Computed values

r2SCAN+rVV10 gives a polar o-phase (Pca21) Hf$_{0.5}$Zr$_{0.5}$O$_{2}$ (001) layer between two grounded Si-terminated CoSi$_{2}$ (001) contacts (10 cation planes thick, ordered alloy, fluorite-type CoSi2 strained to fit the film, abrupt single-domain model, polarization counted from cubic fluorite, planes counted from the interface that the polarization points away from) (remark: not checked against measurements; the electrode is strained by up to 5.1%) a g(E$_{F}$) for cation layer 7 of 2.7e-05 per eV per cation, a g(E$_{F}$) for cation layer 8 of 0.00037 per eV per cation, a g(E$_{F}$) for cation layer 9 of 0.0048 per eV per cation and a g(E$_{F}$) for cation layer 10 of 0.14 per eV per cation. r2SCAN+rVV10 predicts that a shorted capacitor of wurtzite AlN (0001) between Ni(111) electrodes (8 cation planes thick, fcc Ni strained to fit the film, abrupt single-domain model, planes counted from the interface that the polarization points away from) (remark: not checked against measurements) has a g(E$_{F}$) for cation layer 7 of 0.0046 per eV per cation and a g(E$_{F}$) for cation layer 8 of 0.013 per eV per cation. r2SCAN+rVV10 predicts that a shorted capacitor of polar (Pca21) Hf0.5Zr0.5O2 (001) between Ti-ended TiN(111) electrodes (8 cation planes thick, ordered alloy, rock-salt TiN strained to fit the film, abrupt single-domain model, polarization counted from cubic fluorite, with 1 O added for each outermost cation at its top interface, polarized away from the top interface, planes counted from the interface that the polarization points away from) (remark: not checked against measurements; the film became distorted at an interface) has a g(E$_{F}$) for cation layer 7 of 0.040 per eV per cation and a g(E$_{F}$) for cation layer 8 of 0.28 per eV per cation. r2SCAN+rVV10 gives a short-circuited HfN(111)/AlN(0001)/HfN(111) capacitor with a wurtzite film and N-terminated electrodes (8 cation planes thick, rock-salt HfN strained to fit the film, abrupt single-domain model, planes counted from the interface that the polarization points away from) (remark: not checked against measurements) a g(E$_{F}$) for cation layer 7 of 0.00061 per eV per cation and a g(E$_{F}$) for cation layer 8 of 0.0055 per eV per cation. r2SCAN+rVV10 predicts that a tetragonal PbZr$_{0.5}$Ti$_{0.5}$O$_{3}$(001) film (space group P4mm) between two short-circuited SrO-terminated SrRuO$_{3}$(001) electrodes (17 cation planes thick, ending in (Zr,Ti)O2, ordered alloy, cubic perovskite SrRuO3 strained to fit the film, abrupt single-domain model, planes counted from the interface that the polarization points away from) (remark: not checked against measurements) has a g(E$_{F}$) for cation layer 7 of 2.6e-07 per eV per cation, a g(E$_{F}$) for cation layer 8 of 1.7e-07 per eV per cation, a g(E$_{F}$) for cation layer 9 of 1.6e-07 per eV per cation, a g(E$_{F}$) for cation layer 10 of 5.7e-08 per eV per cation, a g(E$_{F}$) for cation layer 11 of 1.8e-06 per eV per cation and a g(E$_{F}$) for cation layer 12 of 1.5e-06 per eV per cation. r2SCAN+rVV10 predicts that a shorted capacitor of polar (Pca21) Hf0.5Zr0.5O2 (001) between Mo(110) electrodes (8 cation planes thick, ordered alloy, bcc Mo strained to fit the film, abrupt single-domain model, polarization counted from cubic fluorite, with W in place of all the outermost cations and 1 O added for each outermost cation at its top interface, polarized toward the top interface, planes counted from the interface that the polarization points away from) (remark: not checked against measurements) has a g(E$_{F}$) for cation layer 7 of 0.046 per eV per cation and a g(E$_{F}$) for cation layer 8 of 0.99 per eV per cation. r2SCAN+rVV10 gives a shorted capacitor of polar (Pca21) HfO2 (001) between Ta-ended TaC(111) electrodes (8 cation planes thick, rock-salt TaC strained to fit the film, abrupt single-domain model, polarization counted from cubic fluorite, planes counted from the interface that the polarization points away from) (remark: not checked against measurements) a g(E$_{F}$) for cation layer 7 of 0.0093 per eV per cation and a g(E$_{F}$) for cation layer 8 of 0.21 per eV per cation. r2SCAN+rVV10 predicts that ferroelectric orthorhombic (Pca2_1) Hf$_{0.5}$Zr$_{0.5}$O$_{2}$(001) sandwiched between IrAl(110) electrodes under short-circuit conditions (8 cation planes thick, ordered alloy, CsCl-type IrAl strained to fit the film, abrupt single-domain model, polarization counted from cubic fluorite, polarized from bottom to top, with one O vacancy in the outermost layer at the bottom interface, one per 79 Å², neutral cell, planes counted from the interface that the polarization points away from) (remark: not checked against measurements) has a g(E$_{F}$) for cation layer 7 of 0.0040 per eV per cation and a g(E$_{F}$) for cation layer 8 of 0.066 per eV per cation. r2SCAN+rVV10 gives a shorted capacitor of polar (Pca21) HfO2 (001) between Cu(111) electrodes (8 cation planes thick, fcc Cu strained to fit the film, abrupt single-domain model, polarization counted from cubic fluorite, planes counted from the interface that the polarization points away from) (remark: not checked against measurements; the electrode is strained by up to 5.3%) a g(E$_{F}$) for cation layer 7 of 0.0057 per eV per cation and a g(E$_{F}$) for cation layer 8 of 0.12 per eV per cation. r2SCAN+rVV10 gives a capacitor stack at 0 V (film: wurtzite AlN (0001), both electrodes: N-terminated MoN (0001)) (8 cation planes thick, NiAs-type MoN strained to fit the film, abrupt single-domain model, planes counted from the interface that the polarization points away from) (remark: not checked against measurements; an electrode reconstructed) a g(E$_{F}$) for cation layer 7 of 0.0035 per eV per cation and a g(E$_{F}$) for cation layer 8 of 0.0076 per eV per cation. r2SCAN+rVV10 predicts that a wurtzite AlN(0001) thin-film capacitor with its top and bottom Cu(110) electrodes shorted together (8 cation planes thick, fcc Cu strained to fit the film, abrupt single-domain model, planes counted from the interface that the polarization points away from) (remark: not checked against measurements) has a g(E$_{F}$) for cation layer 7 of 0.0061 per eV per cation and a g(E$_{F}$) for cation layer 8 of 0.029 per eV per cation. r2SCAN+rVV10 predicts that a ferroelectric orthorhombic (Pca2_1) Hf$_{0.5}$Zr$_{0.5}$O$_{2}$ (001) film sandwiched between short-circuited NiO$_{2}$-terminated LaNiO$_{3}$(001) electrodes (8 cation planes thick, ordered alloy, cubic perovskite LaNiO3 strained to fit the film, abrupt single-domain model, polarization counted from cubic fluorite, planes counted from the interface that the polarization points away from) (remark: not checked against measurements; the electrode is strained by up to 6.2%; an electrode reconstructed) has a g(E$_{F}$) for cation layer 7 of 0.0022 per eV per cation and a g(E$_{F}$) for cation layer 8 of 0.016 per eV per cation. r2SCAN+rVV10 gives a short-circuited TaN(111)/Ga$_{0.67}$Sc$_{0.33}$N(0001)/TaN(111) capacitor with a wurtzite film and N-terminated electrodes (8 cation planes thick, ordered alloy with zigzag chains of the rarer cation, rock-salt TaN strained to fit the film, abrupt single-domain model, planes counted from the interface that the polarization points away from) (remark: not checked against measurements; the electrode is strained by up to 6.5%; an electrode reconstructed) a g(E$_{F}$) for cation layer 7 of 0.0012 per eV per cation and a g(E$_{F}$) for cation layer 8 of 0.013 per eV per cation. r2SCAN+rVV10 predicts that a wurtzite GaN(0001) thin-film capacitor with its top and bottom Au(111) electrodes shorted together (8 cation planes thick, fcc Au strained to fit the film, abrupt single-domain model, planes counted from the interface that the polarization points away from) (remark: not checked against measurements) has a g(E$_{F}$) for cation layer 7 of 0.010 per eV per cation and a g(E$_{F}$) for cation layer 8 of 0.055 per eV per cation. r2SCAN+rVV10 gives the short-circuited W(111)/Pca2_1-Hf$_{0.5}$Zr$_{0.5}$O$_{2}$(001)/W(111) heterostructure (8 cation planes thick, ordered alloy, bcc W strained to fit the film, abrupt single-domain model, polarization counted from cubic fluorite, planes counted from the interface that the polarization points away from) (remark: not checked against measurements; the electrode is strained by up to 6.7%) a g(E$_{F}$) for cation layer 7 of 0.0087 per eV per cation and a g(E$_{F}$) for cation layer 8 of 0.19 per eV per cation. r2SCAN+rVV10 gives a wurtzite GaN(0001) thin-film capacitor with its top and bottom Rh(111) electrodes shorted together (8 cation planes thick, fcc Rh strained to fit the film, abrupt single-domain model, planes counted from the interface that the polarization points away from) (remark: not checked against measurements) a g(E$_{F}$) for cation layer 7 of 0.023 per eV per cation and a g(E$_{F}$) for cation layer 8 of 0.056 per eV per cation. r2SCAN+rVV10 predicts that a T-phase (P4mm) BaTiO$_{3}$ (001) layer between two grounded Pt (001) contacts (25 cation planes thick, ending in TiO2, fcc Pt strained to fit the film, abrupt single-domain model, planes counted from the interface that the polarization points away from) (remark: not checked against measurements) has a g(E$_{F}$) for cation layer 7 of 8.1e-05 per eV per cation, a g(E$_{F}$) for cation layer 8 of 1.4e-06 per eV per cation, a g(E$_{F}$) for cation layer 9 of 8.7e-05 per eV per cation, a g(E$_{F}$) for cation layer 10 of 3.6e-06 per eV per cation, a g(E$_{F}$) for cation layer 11 of 0.00043 per eV per cation and a g(E$_{F}$) for cation layer 12 of 1.7e-05 per eV per cation. r2SCAN+rVV10 gives a capacitor stack at 0 V (film: wurtzite Ga$_{0.67}$Sc$_{0.33}$N (0001), both electrodes: Mo-terminated MoN (0001)) (8 cation planes thick, ordered alloy with zigzag chains of the rarer cation, NiAs-type MoN strained to fit the film, single domain, planes counted from the interface that the polarization points away from) (remark: not checked against measurements; an interface reacted) a g(E$_{F}$) for cation layer 7 of 0.011 per eV per cation and a g(E$_{F}$) for cation layer 8 of 0.063 per eV per cation. r2SCAN+rVV10 gives a shorted metal-ferroelectric-metal structure of Pca2_1 HfO$_{2}$(001) with N-terminated TaN(111) as top and bottom electrodes (8 cation planes thick, rock-salt TaN strained to fit the film, abrupt single-domain model, polarization counted from cubic fluorite, planes counted from the interface that the polarization points away from) (remark: not checked against measurements; an electrode reconstructed) a g(E$_{F}$) for cation layer 7 of 0.0023 per eV per cation and a g(E$_{F}$) for cation layer 8 of 0.030 per eV per cation. r2SCAN+rVV10 gives a wurtzite Al$_{0.67}$Sc$_{0.33}$N(0001) thin-film capacitor with its top and bottom Pt(111) electrodes shorted together (8 cation planes thick, ordered alloy with zigzag chains of the rarer cation, fcc Pt strained to fit the film, abrupt single-domain model, with Si in place of all the outermost cations at its top interface, polarized away from the top interface, planes counted from the interface that the polarization points away from) (remark: not checked against measurements) a g(E$_{F}$) for cation layer 7 of 0.0095 per eV per cation and a g(E$_{F}$) for cation layer 8 of 0.017 per eV per cation. r2SCAN+rVV10 predicts that a shorted capacitor of wurtzite GaN (0001) between W-ended WN(0001) electrodes (8 cation planes thick, NiAs-type WN strained to fit the film, single domain, planes counted from the interface that the polarization points away from) (remark: not checked against measurements; an interface reacted) has a g(E$_{F}$) for cation layer 7 of 0.010 per eV per cation and a g(E$_{F}$) for cation layer 8 of 0.097 per eV per cation. r2SCAN+rVV10 predicts that a short-circuited TiC(111)/GaN(0001)/TiC(111) capacitor with a wurtzite film and C-terminated electrodes (8 cation planes thick, rock-salt TiC strained to fit the film, single domain, planes counted from the interface that the polarization points away from) (remark: not checked against measurements; an interface reacted) has a g(E$_{F}$) for cation layer 7 of 0.021 per eV per cation and a g(E$_{F}$) for cation layer 8 of 0.12 per eV per cation. r2SCAN+rVV10 gives a short-circuited ZrN(111)/Al$_{0.67}$Sc$_{0.33}$N(0001)/ZrN(111) capacitor with a wurtzite film and Zr-terminated electrodes (8 cation planes thick, ordered alloy with zigzag chains of the rarer cation, rock-salt ZrN strained to fit the film, abrupt single-domain model, planes counted from the interface that the polarization points away from) (remark: not checked against measurements) a g(E$_{F}$) for cation layer 7 of 0.0046 per eV per cation and a g(E$_{F}$) for cation layer 8 of 0.014 per eV per cation. r2SCAN+rVV10 gives a wurtzite Al$_{0.67}$Sc$_{0.33}$N(0001) thin-film capacitor with its top and bottom Al(111) electrodes shorted together (16 cation planes thick, ordered alloy with zigzag chains of the rarer cation, fcc Al strained to fit the film, abrupt single-domain model, planes counted from the interface that the polarization points away from) (remark: not checked against measurements; an electrode reconstructed) a g(E$_{F}$) for cation layer 7 of 4.1e-07 per eV per cation, a g(E$_{F}$) for cation layer 8 of 1.1e-07 per eV per cation, a g(E$_{F}$) for cation layer 9 of 1.4e-07 per eV per cation, a g(E$_{F}$) for cation layer 10 of 7.6e-07 per eV per cation, a g(E$_{F}$) for cation layer 11 of 4.4e-06 per eV per cation and a g(E$_{F}$) for cation layer 12 of 2.9e-05 per eV per cation. r2SCAN+rVV10 gives a short-circuited CoSi$_{2}$(111)/Al$_{0.67}$Sc$_{0.33}$N(0001)/CoSi$_{2}$(111) capacitor with a wurtzite film and Si-terminated electrodes (8 cation planes thick, ordered alloy with zigzag chains of the rarer cation, fluorite-type CoSi2 strained to fit the film, abrupt single-domain model, polarized from bottom to top, with one N moved from the film's outermost layer into the electrode at the top interface, one per 83 Å², neutral cell, planes counted from the interface that the polarization points away from) (remark: not checked against measurements; an electrode reconstructed) a g(E$_{F}$) for cation layer 7 of 0.0089 per eV per cation and a g(E$_{F}$) for cation layer 8 of 0.058 per eV per cation. r2SCAN+rVV10 predicts that a T-phase (P4mm) PbTiO$_{3}$ (001) layer between two grounded Pt (001) contacts (17 cation planes thick, ending in TiO2, fcc Pt strained to fit the film, abrupt single-domain model, with Sn in place of all the outermost cations at its top interface, polarized toward the top interface, planes counted from the interface that the polarization points away from) (remark: not checked against measurements) has a g(E$_{F}$) for cation layer 7 of 1.1e-05 per eV per cation, a g(E$_{F}$) for cation layer 8 of 9.8e-05 per eV per cation, a g(E$_{F}$) for cation layer 9 of 0.00013 per eV per cation, a g(E$_{F}$) for cation layer 10 of 0.0015 per eV per cation, a g(E$_{F}$) for cation layer 11 of 0.0011 per eV per cation and a g(E$_{F}$) for cation layer 12 of 0.014 per eV per cation. r2SCAN+rVV10 predicts that a shorted capacitor of wurtzite Al0.67Sc0.33N (0001) between Mo(110) electrodes (8 cation planes thick, ordered alloy with zigzag chains of the rarer cation, bcc Mo strained to fit the film, abrupt single-domain model, with 1 N added for each outermost cation at its top interface, polarized away from the top interface, planes counted from the interface that the polarization points away from) (remark: not checked against measurements; an electrode reconstructed) has a g(E$_{F}$) for cation layer 7 of 0.010 per eV per cation and a g(E$_{F}$) for cation layer 8 of 0.049 per eV per cation. r2SCAN+rVV10 predicts that a short-circuited TiN(111)/Al$_{0.67}$Sc$_{0.33}$N(0001)/TiN(111) capacitor with a wurtzite film and N-terminated electrodes (8 cation planes thick, ordered alloy with zigzag chains of the rarer cation, rock-salt TiN strained to fit the film, abrupt single-domain model, planes counted from the interface that the polarization points away from) (remark: not checked against measurements; the electrode is strained by up to 5.6%) has a g(E$_{F}$) for cation layer 7 of 0.0013 per eV per cation and a g(E$_{F}$) for cation layer 8 of 0.0041 per eV per cation. r2SCAN+rVV10 predicts that a tetragonal BaTiO$_{3}$(001) film (space group P4mm) between two short-circuited SrO-terminated SrRuO$_{3}$(001) electrodes (17 cation planes thick, ending in TiO2, at -1% biaxial strain, cubic perovskite SrRuO3 strained to fit the film, abrupt single-domain model, planes counted from the interface that the polarization points away from) (remark: not checked against measurements) has a g(E$_{F}$) for cation layer 7 of 5.2e-07 per eV per cation, a g(E$_{F}$) for cation layer 8 of 1.1e-08 per eV per cation, a g(E$_{F}$) for cation layer 9 of 3.2e-07 per eV per cation, a g(E$_{F}$) for cation layer 10 of 1.7e-08 per eV per cation, a g(E$_{F}$) for cation layer 11 of 4.1e-06 per eV per cation and a g(E$_{F}$) for cation layer 12 of 3.5e-07 per eV per cation. r2SCAN+rVV10 gives a shorted capacitor of wurtzite Al0.67Sc0.33N (0001) between Ir(110) electrodes (8 cation planes thick, ordered alloy with zigzag chains of the rarer cation, fcc Ir strained to fit the film, abrupt single-domain model, planes counted from the interface that the polarization points away from) (remark: not checked against measurements) a g(E$_{F}$) for cation layer 7 of 0.010 per eV per cation and a g(E$_{F}$) for cation layer 8 of 0.042 per eV per cation. r2SCAN+rVV10 predicts that a shorted capacitor of tetragonal (P4mm) PbTiO3 (001) between Rh-ended RhAl(001) electrodes (17 cation planes thick, ending in PbO, CsCl-type RhAl strained to fit the film, abrupt single-domain model, planes counted from the interface that the polarization points away from) (remark: not checked against measurements; the electrode is strained by up to 7.8%) has a g(E$_{F}$) for cation layer 7 of 1.3e-05 per eV per cation, a g(E$_{F}$) for cation layer 8 of 4.2e-06 per eV per cation, a g(E$_{F}$) for cation layer 9 of 2.7e-06 per eV per cation, a g(E$_{F}$) for cation layer 10 of 2.9e-06 per eV per cation, a g(E$_{F}$) for cation layer 11 of 2e-05 per eV per cation and a g(E$_{F}$) for cation layer 12 of 7.1e-05 per eV per cation. r2SCAN+rVV10 gives a shorted capacitor of wurtzite GaN (0001) between Co(0001) electrodes (8 cation planes thick, hcp Co strained to fit the film, abrupt single-domain model, planes counted from the interface that the polarization points away from) (remark: not checked against measurements; an electrode reconstructed) a g(E$_{F}$) for cation layer 7 of 0.015 per eV per cation and a g(E$_{F}$) for cation layer 8 of 0.054 per eV per cation.